Calculated properties

Formula & Theory & Remark & Standard deviation over sites beside voids of the effective correlation energy U [eV] \\
\hline
interstitial O$_2$ molecule in amorphous In-Ga-Zn oxide (In:Ga:Zn = 5:1:3) & HISS & a learned potential made the glass; not checked against measurements, and a related check on crystals missed; the sites that gave a value needn't be typical & 0.29 \\